compound; case; theory; remark; average formation energy per adsorbed species at 0.6 per square nanometre, referred to solid rhodium and the gases CH4 and H2 [eV]; average formation energy per adsorbed species at 1.1 per square nanometre, referred to solid rhodium and the gases CH4 and H2 [eV]; average formation energy per adsorbed species at 1.7 per square nanometre, referred to solid rhodium and the gases CH4 and H2 [eV]; average formation energy per adsorbed species at 2.2 per square nanometre, referred to solid rhodium and the gases CH4 and H2 [eV]; average formation energy per adsorbed species at 2.8 per square nanometre, referred to solid rhodium and the gases CH4 and H2 [eV]; average formation energy per adsorbed species at 3.4 per square nanometre, referred to solid rhodium and the gases CH4 and H2 [eV]
an adlayer of RhCp on Rh(211); 1.78 nm² cell; optB88-vdW//rev-vdW-DF2; not checked against measurements; 4.10; 4.00; 4.15; 4.17; 4.25; 4.39